[DFT (PBE)] cubic MgPb3 [Pm-3m, No. 221] (remark: doubtful): DOS within ~0.2 eV of EF = 0.339 states/eV per atom
[DFT (LDA)] orthorhombic ordered InCl0.5I0.5 [Amm2, No. 38], +2.4% equibiaxial strain in (001): theoretical smallest direct gap = 0.998 eV
[DFT (PBE)] cubic CsAgMoS4 [F-43m, No. 216]: electron effective mass m* = 1.51 m_0
[rev-vdW-DF2] rhombohedral ordered Mg0.75Zn0.25Se [R-3m, No. 166]: orientationally averaged effective hole mass (harmonic average) = 0.578 m_0
[DFT (r2SCAN)] rutile VO2: DOS within ~0.2 eV of EF = 0.454 states/eV per atom, spin polarisation near the Fermi level = 100 %
[PET-MAD-S 1.6 (machine-learned potential)] trigonal Cd4SSe2Te [P3m1, No. 156]: K0 = 47 GPa
[DFT (PBEsol)] cubic LiMgPdSn [F-43m, No. 216]: K0 = 84 GPa
[MACE-MPA-0 (machine-learned potential)] SnSi4C2Ge3 [Cm], -1% biaxial strain in the (001) plane: strain energy Es = 1.356 meV per atom, average in-plane stress (tensile positive) = -1.241 GPa
[GW (G₀W₀@PBE)] hexagonal BaS [P63/mmc, No. 194], NiAs-type before relaxation: theoretical band gap = 3.70 eV; vs expt.: BaS (rock salt, Fm-3m): band gap = 3.78 eV (indirect)
[MACE-MPA-0 (machine-learned potential)] tetragonal LiGaO2 [P4/mmm, No. 123]: heat of formation = -1.94 eV per atom
[DFT (PBEsol)] ZrSeTe, 2D sheet, uniaxially strained in-plane by +1%, normal to a shortest lattice vector: average nearest-neighbor distance ⟨dNN⟩ = 2.735 Å, thickness between the outermost atoms = 3.366 Å, shortest bond length from Te to its first coordination sphere = 2.897 Å, longest Te–X distance (X = first-shell neighbor) = 2.903 Å, in-plane transverse strain = -0.175 %
[r2SCAN+rVV10] δ′-NbN: DOS within ~0.2 eV of EF = 0.294 states/eV per atom, Fermi velocity averaged over the Fermi surface = 4.219 10⁵ m/s
[DFT (PBEsol)] perovskite CsCdF3, -2.4% equibiaxial strain in (001): atomic volume = 17.2 Å³/atom
[DFT (PBEsol)] cubic Cs2AgBiBr6 [Fm-3m, No. 225]: static relative permittivity = 15.1
[DFT (PBE)] rhombohedral NaLiNb2Se6 [R32, No. 155]: heat of formation = -0.70 eV per atom
[DFT (PBE)] orthorhombic ordered Zr0.5Ti0.5Si [Pmn21, No. 31], +1.6% equibiaxial strain in (010): longest Zr–X distance (X = first-shell neighbor) = 2.942 Å, lattice strain perpendicular to the (010) planes = -1.265 %